Relaxed structures from a DFT study of Hf on In's site next to interstitial F in In2O3 (Ia-3)

They can include metastable forms and reference structures, such as a clean host or a free molecule. Learned potentials proposed many of the starting structures, and made any amorphous part.

A periodic cell (FHfIn63O96), relaxed in HSE06:
161
Lattice="-10.1395 0 10.1395 -10.1395 0 -10.1395 0 -10.1395 -10.1395" pbc="T T T"
In -10.478 -10.135 -17.738
O -8.97 -8.985 -16.732
O -11.617 -8.894 -16.278
Hf -10.076 -7.528 -15.525
In -7.585 -9.818 -15.209
F -9.282 -6.049 -14.255
O -11.499 -6.922 -14.162
O -13.701 -8.985 -14.109
O -9.073 -8.61 -14.044
O -6.287 -9.017 -13.646
In -4.733 -10.138 -12.675
In -12.728 -7.641 -12.66
In -7.63 -7.57 -12.692
In -10.428 -5.04 -12.656
O -11.342 -9.037 -11.683
O -8.934 -6.17 -11.638
O -8.576 -8.937 -11.275
O -14.109 -8.598 -11.331
O -3.957 -8.574 -11.332
O -6.182 -6.631 -11.34
O -11.691 -6.253 -11.318
O -11.26 -3.487 -11.315
In -10.143 -7.601 -10.478
In -12.666 -4.726 -10.151
In -12.673 -9.811 -10.131
In -2.538 -9.796 -10.138
In -7.59 -5.4 -10.125
In -15.195 -7.596 -9.81
In -5.069 -7.602 -9.798
In -10.137 -2.522 -9.787
O -16.755 -8.955 -9.041
O -6.635 -8.943 -9.027
O -13.622 -6.266 -9.04
O -3.491 -6.266 -9.017
O -8.573 -3.864 -9.019
O -11.704 -1.185 -9.016
O -11.252 -8.575 -8.94
O -1.114 -8.57 -8.935
O -9.03 -6.634 -8.929
O -14.092 -3.505 -8.947
O -14.01 -9.026 -8.575
O -3.87 -9.022 -8.564
O -16.382 -6.183 -8.605
O -6.256 -6.186 -8.572
O -11.334 -3.948 -8.569
O -8.936 -1.098 -8.547
In -17.711 -7.631 -7.668
In -12.672 -7.606 -7.605
In -7.611 -7.6 -7.607
In -2.523 -7.605 -7.599
In -14.869 -5.066 -7.609
In -9.8 -5.066 -7.604
In -4.719 -5.075 -7.602
In -12.679 -2.531 -7.604
In -7.599 -2.538 -7.602
O -8.95 -9.017 -6.64
O -11.34 -6.184 -6.637
O -1.124 -6.197 -6.618
O -16.413 -3.97 -6.625
O -6.258 -3.961 -6.636
O -14.01 -1.105 -6.63
O -16.32 -8.596 -6.277
O -6.191 -8.567 -6.271
O -3.944 -6.653 -6.27
O -14.098 -6.638 -6.276
O -18.673 -6.326 -6.335
O -9.028 -3.494 -6.265
O -11.26 -1.545 -6.261
O -11.71 -8.952 -6.182
O -8.58 -6.256 -6.187
O -13.645 -3.874 -6.19
O -3.493 -3.893 -6.17
O -6.626 -1.206 -6.184
In -10.146 -7.597 -5.416
In -15.218 -2.547 -5.41
In -5.063 -2.547 -5.411
In -7.611 -9.777 -5.077
In -12.68 -5.412 -5.073
In -7.615 -4.72 -5.071
In -12.672 -0.328 -5.069
In -2.57 -5.452 -5.043
In -17.794 -4.748 -5.028
In -15.21 -7.606 -4.736
In -5.091 -7.607 -4.724
In -10.144 -2.528 -4.727
O -13.655 -8.952 -3.954
O -16.742 -6.267 -3.968
O -6.659 -6.26 -3.965
O -11.707 -3.872 -3.962
O -8.575 -1.193 -3.953
O -9.044 -8.549 -3.876
O -11.266 -6.632 -3.879
O -1.545 -3.958 -3.928
O -16.333 -3.511 -3.87
O -6.192 -3.498 -3.878
O -14.096 -1.589 -3.875
O -3.952 -1.577 -3.872
O -6.284 -9.022 -3.5
O -14.01 -6.184 -3.508
O -3.934 -6.196 -3.488
O -8.951 -3.942 -3.506
O -11.34 -1.113 -3.503
O -19.089 -3.759 -3.397
In -9.797 -10.128 -2.536
In -12.682 -7.601 -2.539
In -7.617 -7.597 -2.544
In -15.548 -5.064 -2.534
In -10.488 -5.065 -2.545
In -5.432 -5.063 -2.537
In -2.534 -2.551 -2.532
In -17.714 -2.478 -2.515
In -12.677 -2.539 -2.537
In -7.608 -2.53 -2.536
In -14.878 -0.017 -2.549
In -9.808 -0.009 -2.523
O -11.343 -9.024 -1.568
O -8.95 -6.171 -1.59
O -14.005 -3.961 -1.56
O -3.88 -3.954 -1.567
O -6.266 -1.111 -1.567
O -16.395 -1.098 -1.545
O -6.189 -6.638 -1.205
O -11.25 -3.501 -1.195
O -9.023 -1.561 -1.188
O -19.166 -1.528 -1.165
O -8.576 -8.931 -1.115
O -11.71 -6.264 -1.121
O -16.754 -3.862 -1.097
O -6.639 -3.868 -1.119
O -13.642 -1.203 -1.112
O -3.505 -1.193 -1.116
In -10.147 -7.602 -0.363
In -15.198 -2.538 -0.329
In -5.068 -2.532 -0.343
In -7.604 -5.414 -0.023
In -12.67 -4.727 -0.002
In -17.751 -0.335 0.006
In -7.605 -0.337 0
In -10.137 -2.532 0.344
O -9.014 -6.643 1.14
O -8.561 -3.869 1.109
O -11.702 -1.202 1.13
O -14.082 -3.507 1.208
O -16.321 -1.566 1.2
O -6.186 -1.566 1.195
O -11.326 -3.963 1.563
O -8.942 -1.121 1.576
In -9.768 -5.07 2.49
In -7.598 -2.545 2.549
In -15.534 -0.014 2.533
In -10.481 -0.003 2.542
In -5.415 -0.001 2.536
In -12.658 -2.552 2.551
O -14.003 -1.131 3.508
O -9.023 -3.544 3.904
O -11.242 -1.578 3.889
O -6.635 -1.194 3.955
In -12.673 -0.35 5.077
In -10.124 -2.522 5.438
O -8.569 -1.133 6.187
O -11.341 -1.131 6.644

A periodic cell (FHfIn63O96), relaxed in DD-r2SCAN (23.2% exact exchange):
161
Lattice="-10.079 0 10.079 -10.079 0 -10.079 0 -10.079 -10.079" pbc="T T T"
In -10.413 -10.075 -17.632
O -8.912 -8.934 -16.634
O -11.548 -8.835 -16.171
Hf -10.01 -7.481 -15.429
In -7.539 -9.762 -15.117
F -9.187 -6.031 -14.154
O -11.408 -6.847 -14.051
O -13.612 -8.924 -14.025
O -9.022 -8.567 -13.958
O -6.252 -8.966 -13.562
In -4.706 -10.078 -12.599
In -12.652 -7.594 -12.581
In -7.589 -7.521 -12.621
In -10.373 -5.029 -12.596
O -11.277 -8.988 -11.614
O -8.883 -6.133 -11.566
O -14.029 -8.549 -11.263
O -3.935 -8.524 -11.266
O -6.144 -6.593 -11.275
O -11.188 -3.474 -11.254
O -8.524 -8.883 -11.205
O -11.625 -6.222 -11.24
In -10.082 -7.558 -10.413
In -12.597 -9.754 -10.069
In -2.522 -9.74 -10.077
In -7.546 -5.369 -10.066
In -12.588 -4.699 -10.09
In -15.103 -7.551 -9.751
In -5.039 -7.557 -9.741
In -10.077 -2.511 -9.733
O -16.652 -8.901 -8.991
O -6.595 -8.888 -8.976
O -13.541 -6.231 -8.987
O -3.469 -6.232 -8.965
O -8.522 -3.841 -8.968
O -11.632 -1.181 -8.965
O -11.182 -8.526 -8.884
O -1.103 -8.519 -8.877
O -8.978 -6.596 -8.872
O -14.01 -3.484 -8.891
O -16.287 -6.144 -8.553
O -13.923 -8.975 -8.522
O -3.843 -8.971 -8.511
O -6.221 -6.147 -8.521
O -11.268 -3.927 -8.517
O -8.88 -1.089 -8.496
In -17.604 -7.587 -7.623
In -12.595 -7.561 -7.559
In -7.564 -7.555 -7.561
In -2.508 -7.56 -7.552
In -14.781 -5.036 -7.562
In -9.741 -5.037 -7.558
In -4.692 -5.045 -7.558
In -12.602 -2.516 -7.558
In -7.553 -2.524 -7.558
O -8.893 -8.966 -6.6
O -1.121 -6.155 -6.572
O -11.273 -6.145 -6.597
O -16.318 -3.95 -6.584
O -6.223 -3.941 -6.596
O -13.923 -1.096 -6.591
O -18.559 -6.286 -6.297
O -16.219 -8.545 -6.241
O -6.15 -8.516 -6.236
O -14.016 -6.599 -6.239
O -3.922 -6.613 -6.233
O -8.977 -3.474 -6.229
O -11.189 -1.534 -6.226
O -11.639 -8.897 -6.141
O -8.527 -6.222 -6.146
O -3.474 -3.867 -6.133
O -13.563 -3.849 -6.15
O -6.586 -1.202 -6.144
In -10.084 -7.552 -5.382
In -15.127 -2.532 -5.377
In -5.033 -2.532 -5.377
In -7.563 -9.721 -5.046
In -12.604 -5.379 -5.042
In -2.557 -5.413 -5.014
In -17.688 -4.72 -4.995
In -7.568 -4.694 -5.04
In -12.594 -0.325 -5.037
In -15.117 -7.562 -4.708
In -5.059 -7.561 -4.696
In -10.083 -2.514 -4.7
O -13.573 -8.897 -3.933
O -11.194 -6.594 -3.853
O -16.635 -6.232 -3.949
O -6.618 -6.226 -3.943
O -1.537 -3.926 -3.913
O -11.637 -3.847 -3.941
O -6.152 -3.478 -3.852
O -14.013 -1.577 -3.85
O -8.522 -1.191 -3.932
O -8.99 -8.499 -3.85
O -16.233 -3.488 -3.844
O -3.93 -1.568 -3.846
O -6.246 -8.972 -3.479
O -3.906 -6.156 -3.468
O -13.921 -6.144 -3.485
O -8.895 -3.923 -3.484
O -11.274 -1.106 -3.481
O -18.976 -3.745 -3.377
In -9.739 -10.069 -2.521
In -12.605 -7.557 -2.523
In -7.569 -7.554 -2.527
In -15.454 -5.035 -2.52
In -10.424 -5.037 -2.529
In -5.399 -5.033 -2.52
In -17.61 -2.466 -2.5
In -12.601 -2.525 -2.522
In -7.562 -2.516 -2.52
In -2.516 -2.537 -2.517
In -14.788 -0.017 -2.532
In -9.75 -0.012 -2.506
O -11.276 -8.974 -1.557
O -8.893 -6.133 -1.579
O -13.919 -3.94 -1.551
O -3.854 -3.934 -1.557
O -6.231 -1.103 -1.557
O -16.298 -1.09 -1.535
O -6.147 -6.599 -1.199
O -11.179 -3.481 -1.19
O -8.971 -1.554 -1.182
O -19.054 -1.52 -1.161
O -8.523 -8.877 -1.104
O -11.639 -6.229 -1.11
O -16.654 -3.839 -1.088
O -6.599 -3.843 -1.109
O -13.559 -1.199 -1.103
O -3.483 -1.189 -1.106
In -10.086 -7.558 -0.359
In -15.107 -2.524 -0.327
In -5.037 -2.518 -0.34
In -7.557 -5.382 -0.021
In -12.594 -4.7 -0.002
In -17.643 -0.334 0.006
In -7.559 -0.335 0
In -10.076 -2.518 0.342
O -8.963 -6.604 1.136
O -8.509 -3.844 1.1
O -11.632 -1.199 1.12
O -14.001 -3.486 1.202
O -16.22 -1.559 1.196
O -6.146 -1.557 1.191
O -11.26 -3.944 1.555
O -8.885 -1.112 1.567
In -9.71 -5.039 2.475
In -12.582 -2.536 2.535
In -7.553 -2.53 2.535
In -15.439 -0.015 2.518
In -10.417 -0.004 2.528
In -5.381 -0.002 2.521
O -13.917 -1.121 3.487
O -8.973 -3.523 3.878
O -11.172 -1.569 3.864
O -6.595 -1.19 3.935
In -12.596 -0.348 5.047
In -10.064 -2.508 5.405
O -8.516 -1.131 6.148
O -11.275 -1.12 6.606

A periodic cell (FHfIn63O96), relaxed in r2SCAN:
161
Lattice="-10.1569 0 10.1569 -10.1569 0 -10.1569 0 -10.1569 -10.1569" pbc="T T T"
In -10.494 -10.152 -17.766
O -8.985 -8.999 -16.76
O -11.631 -8.901 -16.293
Hf -10.086 -7.539 -15.548
In -7.598 -9.836 -15.235
F -9.274 -6.067 -14.275
O -11.498 -6.914 -14.167
O -13.718 -8.995 -14.133
O -9.093 -8.625 -14.07
O -6.299 -9.034 -13.667
In -4.741 -10.156 -12.696
In -12.749 -7.654 -12.679
In -7.646 -7.582 -12.717
In -10.454 -5.066 -12.691
O -11.362 -9.055 -11.705
O -8.952 -6.183 -11.66
O -3.964 -8.589 -11.351
O -6.193 -6.646 -11.36
O -8.588 -8.954 -11.293
O -14.135 -8.614 -11.35
O -11.717 -6.27 -11.33
O -11.275 -3.499 -11.339
In -10.16 -7.616 -10.495
In -2.542 -9.814 -10.154
In -12.686 -4.735 -10.168
In -12.694 -9.829 -10.148
In -7.604 -5.412 -10.143
In -15.22 -7.609 -9.826
In -5.077 -7.616 -9.814
In -10.155 -2.529 -9.807
O -16.782 -8.972 -9.059
O -13.645 -6.278 -9.054
O -6.647 -8.958 -9.043
O -11.27 -8.591 -8.954
O -3.493 -6.279 -9.031
O -8.586 -3.872 -9.036
O -14.117 -3.51 -8.961
O -11.723 -1.188 -9.032
O -1.113 -8.584 -8.947
O -9.045 -6.648 -8.943
O -14.032 -9.043 -8.587
O -3.873 -9.038 -8.574
O -16.412 -6.193 -8.617
O -6.267 -6.197 -8.585
O -11.353 -3.956 -8.582
O -8.95 -1.099 -8.56
In -17.742 -7.647 -7.682
In -12.693 -7.62 -7.617
In -7.622 -7.613 -7.62
In -2.524 -7.618 -7.608
In -14.894 -5.076 -7.621
In -9.816 -5.075 -7.617
In -4.726 -5.084 -7.615
In -12.7 -2.535 -7.617
In -7.611 -2.544 -7.616
O -8.964 -9.034 -6.652
O -11.359 -6.194 -6.649
O -1.125 -6.206 -6.62
O -16.444 -3.981 -6.635
O -6.27 -3.97 -6.648
O -14.032 -1.105 -6.642
O -16.346 -8.61 -6.288
O -6.199 -8.581 -6.282
O -14.123 -6.651 -6.286
O -3.951 -6.666 -6.28
O -18.705 -6.341 -6.343
O -9.045 -3.499 -6.276
O -11.277 -1.547 -6.272
O -11.73 -8.967 -6.19
O -8.592 -6.268 -6.196
O -13.666 -3.88 -6.199
O -3.498 -3.899 -6.181
O -6.638 -1.21 -6.194
In -10.162 -7.61 -5.425
In -15.243 -2.552 -5.419
In -5.071 -2.552 -5.42
In -7.622 -9.795 -5.085
In -2.574 -5.458 -5.053
In -12.702 -5.422 -5.081
In -7.627 -4.729 -5.079
In -12.69 -0.326 -5.077
In -17.825 -4.757 -5.035
In -15.235 -7.62 -4.744
In -5.099 -7.62 -4.731
In -10.16 -2.533 -4.735
O -13.677 -8.967 -3.961
O -16.768 -6.279 -3.977
O -6.67 -6.272 -3.972
O -11.728 -3.878 -3.97
O -8.587 -1.196 -3.96
O -9.058 -8.563 -3.881
O -11.282 -6.646 -3.885
O -1.55 -3.958 -3.943
O -16.36 -3.514 -3.875
O -6.201 -3.503 -3.883
O -14.119 -1.591 -3.882
O -3.959 -1.582 -3.877
O -6.293 -9.039 -3.505
O -14.031 -6.194 -3.511
O -3.935 -6.205 -3.493
O -8.965 -3.951 -3.51
O -11.359 -1.115 -3.507
O -19.123 -3.772 -3.401
In -14.902 -0.018 -2.553
In -9.813 -10.146 -2.54
In -12.703 -7.616 -2.542
In -7.628 -7.612 -2.547
In -15.575 -5.074 -2.539
In -10.506 -5.075 -2.549
In -5.44 -5.072 -2.54
In -2.536 -2.557 -2.536
In -17.745 -2.484 -2.52
In -12.698 -2.544 -2.541
In -7.62 -2.535 -2.54
In -9.824 -0.01 -2.526
O -11.362 -9.041 -1.57
O -8.963 -6.182 -1.593
O -14.029 -3.969 -1.564
O -3.885 -3.963 -1.571
O -6.277 -1.113 -1.57
O -16.423 -1.1 -1.547
O -6.196 -6.651 -1.207
O -11.267 -3.506 -1.198
O -9.038 -1.568 -1.19
O -19.2 -1.533 -1.169
O -8.587 -8.947 -1.115
O -11.731 -6.276 -1.121
O -16.785 -3.87 -1.098
O -6.651 -3.874 -1.119
O -13.663 -1.207 -1.113
O -3.508 -1.197 -1.116
In -10.164 -7.616 -0.363
In -15.224 -2.544 -0.33
In -5.076 -2.537 -0.343
In -7.616 -5.424 -0.022
In -12.691 -4.736 -0.002
In -17.781 -0.337 0.006
In -7.617 -0.339 0.001
In -10.154 -2.538 0.346
O -9.031 -6.657 1.144
O -8.574 -3.876 1.11
O -11.724 -1.207 1.13
O -14.107 -3.512 1.21
O -16.347 -1.572 1.203
O -6.195 -1.571 1.199
O -11.346 -3.973 1.568
O -8.956 -1.123 1.581
In -9.786 -5.08 2.495
In -15.56 -0.016 2.537
In -10.499 -0.004 2.547
In -5.423 -0.002 2.541
In -12.68 -2.556 2.555
In -7.612 -2.55 2.555
O -14.026 -1.132 3.513
O -9.042 -3.551 3.908
O -11.26 -1.582 3.895
O -6.647 -1.198 3.964
In -12.694 -0.351 5.086
In -10.142 -2.527 5.447
O -8.581 -1.139 6.197
O -11.36 -1.13 6.658
